Computed values

Tl2IrBr2Cl4 [C2/m] was studied in r2SCAN+rVV10, where its EFG tensor eigenvalue V<sub>zz</sub> for Tl equals 3.17 ×10²¹ V/m², its EFG asymmetry (Tl) equals 0.00, its EFG tensor eigenvalue V<sub>zz</sub> for Br equals 37.5 ×10²¹ V/m², its EFG asymmetry (Br) equals 0.00, its size of the Br NMR quadrupolar coupling C<sub>Q</sub> equals 280 MHz and its max. NQR freq. (Br) equals 140 MHz.
MgAc<sub>6</sub>Ge<sub>2</sub>S<sub>14</sub> [#143] was studied in r2SCAN+rVV10, where its EFG tensor eigenvalue V<sub>zz</sub> for Mg equals 0.24 ×10²¹ V/m², its EFG asymmetry (Mg) equals 0.00, its size of the Mg NMR quadrupolar coupling C<sub>Q</sub> equals 1.15 MHz and its max. NQR freq. (Mg) equals 0.346 MHz.
Within DFT (r2SCAN), Au<sub>7</sub>Pd<sub>5</sub>Sr [#44] is found to have an EFG tensor eigenvalue V<sub>zz</sub> for Sr of 1.31 ×10²¹ V/m², an EFG asymmetry (Sr) of 0.17, a size of the Sr NMR quadrupolar coupling C<sub>Q</sub> of 9.64 MHz and a max. NQR freq. (Sr) of 1.60 MHz.
Within DFT (r2SCAN), U<sub>2</sub>PH<sub>2</sub>S [#164] is found to have an EFG tensor eigenvalue V<sub>zz</sub> for S of 0.60 ×10²¹ V/m², an EFG asymmetry (S) of 0.00, a size of the S NMR quadrupolar coupling C<sub>Q</sub> of 1.00 MHz and a max. NQR freq. (S) of 0.502 MHz.
CsPdRhF6 [Imma] was studied in DFT (r2SCAN), where its EFG tensor eigenvalue V<sub>zz</sub> for Cs equals -0.27 ×10²¹ V/m², its EFG asymmetry (Cs) equals 0.55, its size of the Cs NMR quadrupolar coupling C<sub>Q</sub> equals 0.022 MHz, its max. NQR freq. (Cs) equals 0.005 MHz, its EFG tensor eigenvalue V<sub>zz</sub> for Rh equals 6.43 ×10²¹ V/m² and its EFG asymmetry (Rh) equals 0.03.
Within DFT (r2SCAN), NpAcSrN<sub>4</sub> [#107] is found to have an EFG tensor eigenvalue V<sub>zz</sub> for Sr of -4.36 ×10²¹ V/m², an EFG asymmetry (Sr) of 0.00, a size of the Sr NMR quadrupolar coupling C<sub>Q</sub> of 32.1 MHz, a max. NQR freq. (Sr) of 5.36 MHz, an EFG tensor eigenvalue V<sub>zz</sub> for Ac of -23.6 ×10²¹ V/m² and an EFG asymmetry (Ac) of 0.00.
Within r2SCAN+rVV10, Bi<sub>2</sub>ZnCaK<sub>2</sub> [#72] is found to have an EFG tensor eigenvalue V<sub>zz</sub> for K of -1.20 ×10²¹ V/m², an EFG asymmetry (K) of 0.26, a size of the K NMR quadrupolar coupling C<sub>Q</sub> of 1.75 MHz, a max. NQR freq. (K) of 0.884 MHz, an EFG tensor eigenvalue V<sub>zz</sub> for Ca of 1.93 ×10²¹ V/m² and an EFG asymmetry (Ca) of 0.40.
Pt<sub>2</sub>Pd<sub>4</sub>Y<sub>2</sub>B [#139] was studied in DFT (r2SCAN), where its EFG tensor eigenvalue V<sub>zz</sub> for B equals -0.99 ×10²¹ V/m², its EFG asymmetry (B) equals 0.00, its size of the B NMR quadrupolar coupling C<sub>Q</sub> equals 0.967 MHz and its max. NQR freq. (B) equals 0.484 MHz.
Within r2SCAN+rVV10, Rb3Sr2PaSe6 [C2/m] is found to have an EFG tensor eigenvalue V<sub>zz</sub> for Sr of 2.33 ×10²¹ V/m², an EFG asymmetry (Sr) of 0.13, a size of the Sr NMR quadrupolar coupling C<sub>Q</sub> of 17.2 MHz, a max. NQR freq. (Sr) of 2.85 MHz, an EFG tensor eigenvalue V<sub>zz</sub> for Pa of 3.27 ×10²¹ V/m² and an EFG asymmetry (Pa) of 0.05.
Within DFT (r2SCAN), FeRu5Ga4 [P4/mmm] is found to have an EFG tensor eigenvalue V<sub>zz</sub> for Fe of 1.25 ×10²¹ V/m² and an EFG asymmetry (Fe) of 0.47.
ordered V<sub>3</sub>Ga<sub>0.5</sub>Al<sub>0.5</sub> [#38] was studied in DFT (r2SCAN), where its EFG tensor eigenvalue V<sub>zz</sub> for Ga equals 1.25 ×10²¹ V/m², its EFG asymmetry (Ga) equals 0.06, its size of the Ga NMR quadrupolar coupling C<sub>Q</sub> equals 5.18 MHz, its max. NQR freq. (Ga) equals 2.59 MHz, its EFG tensor eigenvalue V<sub>zz</sub> for Al equals 0.37 ×10²¹ V/m² and its EFG asymmetry (Al) equals 0.54.
Within DFT (r2SCAN), GaCu<sub>2</sub>Ca<sub>8</sub> [#8] is found to have an EFG tensor eigenvalue V<sub>zz</sub> for Cu of 1.00 ×10²¹ V/m², an EFG asymmetry (Cu) of 0.86, a size of the Cu NMR quadrupolar coupling C<sub>Q</sub> of 5.30 MHz, a max. NQR freq. (Cu) of 2.95 MHz, an EFG tensor eigenvalue V<sub>zz</sub> for Ga of 2.84 ×10²¹ V/m² and an EFG asymmetry (Ga) of 0.05.